{"formula": "hydrogen interstitial near the interface between orthorhombic HfO2(100) and amorphous SiO2", "case": "on the a-SiO2 side, 0.7 Å from interface 1, bonds: 1 O at charge +1, 1 Si at charge -1", "xc": "DFT-HSE06", "remark": "one site in one model; one charge is only metastable; this method missed its lab check; includes rebonding", "mass-weighted structural difference between the equilibrium geometries in charge states +1 and 0 [amu^½ Å]": 7.7}
{"formula": "α-cristobalite SiO2(101) surface with a single-silanol density of 4.9 nm⁻²", "case": "reaction O-Mn(iPr-amd)* + HCOOH → O-Mn(O2CH)* + HiPr-amd (co-reactant's ligand exchange; following O-H* + Mn(iPr-amd)2 → O-Mn(iPr-amd)* + HiPr-amd; the grafted Mn is bonded to one O and one OH of the surface; iPr-amd = N,N'-diisopropylacetamidinato), 1.63 nm² slab cell", "xc": "ωB97M-V//r2SCAN+rVV10", "remark": "not checked against measurements", "E_ads before reaction (negative = bound) [eV]": -0.74, "reaction energy after desorption of the gaseous product, relative to the separated reactants [eV]": -0.09, "reaction energy from separated reactants to separated products, best site found [eV]": -0.20, "reaction energy ΔE, separated reactants → adsorbed products (before desorption) [eV]": -1.75, "desorption energy of the gaseous product [eV]": 1.66}
{"formula": "amorphous indium gallium zinc oxide with an atomic ratio of In:Ga:Zn = 2:3:1", "case": "In atom (neighbours O at 2.09, 2.11, 2.13, 2.19 and 2.19 Å; nearest metal Zn at 3.38 Å; 2.41 Å from the defect) at an O vacancy (charge +2; the missing O was bonded to 4 In; nearest metals In at 2.2 Å, In at 2.4 Å, In at 2.6 Å, Ga at 2.7 Å and In at 2.8 Å)", "xc": "HSE06 ΔSCF on r2SCAN geometries", "remark": "not checked against measurements; a learned potential made the glass; without the cell's charged background, about 0.2 eV higher per unit of positive charge", "In 3d core-level shift (CLS) from the mean In binding energy in the pristine film [eV]": 0.51}
{"formula": "bilayer of H-MoSTe (S-Mo-Te from the bottom) in AbA CaC stacking", "case": "stacking notation starts at the bottom, capitals mark anions", "xc": "optB86b-vdW", "remark": "not checked against measurements; rough, as the gap is nearly or fully closed", "VBM relative to the vacuum level above [eV]": -3.483, "energy of the conduction band bottom with the top-side vacuum level set to zero [eV]": -3.480}
{"formula": "In_W in a-Ni55W45", "case": "mean value over the sites sampled", "xc": "RPBE on r2SCAN geometries", "remark": "not checked against measurements; a learned potential made the glass; only 1 site gave a value; sites were chosen for an easy hop of the host's atom", "impurity–vacancy binding energy with a neighboring V_W (positive values mean attraction) [eV]": 0.64}
{"formula": "zirconium(IV) silicate (ZrSiO4)", "sg": "#141", "case": "substitutional N impurity at the O site, μ_tot(q = 0) = 1 μB, μ_tot(q = -1) = 0 μB", "xc": "DD-r2SCAN + one-dimensional multiphonon theory with HSE06 coupling", "remark": "other routes probably dominate; such values missed their lab check badly, and real capture can be far faster", "hole-capture cross section of the -1 charge state at room temperature, direct multiphonon process [cm²]": 1.1e-19}
{"formula": "non-crystalline In2O3", "case": "O atom (bonded to 4 In at 2.07 to 2.28 Å) (the lower in coupling of 2 such), defect-free quenched configuration #6", "xc": "r2SCAN with semicore states", "remark": "such values missed their lab check; a learned potential made the glass", "electric quadrupole coupling constant C_Q of the O-17 nucleus [MHz]": -2.19}
{"formula": "baddeleyite-type hafnium(IV) oxide", "case": "substitutional Sc impurity at the Hf site paired with interstitial H, most stable geometry for each charge state", "xc": "HSEsol", "remark": "not checked against measurements", "ε(+1/0) − E_v [eV]": 0.28, "linear pressure coefficient of ε(+1/0) − E_VBM [meV/GPa]": 0, "pressure coefficient of the energy separation from the (+1/0) level up to the CBM [meV/GPa]": 11}